1. barium hafnium titanium sulfide (Ba₃Hf₂TiS₉) (P6₃/mmc), (10-10) surface plane: r²SCAN γ_surf 0.6 J m-2
2. intermetallic NiCuAl₄(210) surface (P4/mmm), nonmagnetic calculation: r²SCAN γ_surf 1.6 J m-2
3. Y₄GeSi₃O₁₄(010) surface (Pm): r²SCAN γ_surf 1.9 J m-2
4. Th₈Al₁₂La₆CaNaSi₁₂O₂₀(0001) surface (R-3m): r²SCAN γ_surf 0.7 J m-2
5. 4H polytype of indium(III) antimonide(10-10) surface: r²SCAN γ_surf 0.5 J m-2
6. mercury zinc telluride (HgZn₄Te₅) (P2₁), (101) surface plane: r2SCAN+rVV10 γ_surf 0.3 J m-2
7. TaNb2B2 (P4/mbm), (211) surface: r²SCAN γ_surf 3.3 J m-2
8. lead lanthanum oxide (Pb₄La₂O₇) (P-1), (001) surface plane: r²SCAN γ_surf 0.1 J m-2